Computed values

With ωB97M-V/SMD//B3LYP-D4, we obtain for the transition state in the aqueous cleavage of the In-O bond of InCl2(H2O)-OIn(OH)2(H2O) (a cluster model of In2O3) by water (3 further explicit waters, in pure water, hydrolysis; at this point: In-O breaks) a In-O Wiberg bond order (bond to the leaving group) of 0.06, an intrinsic atomic orbital charge on the central In of 1.32 e and an intrinsic atomic orbital charge on the leaving O of -0.91 e.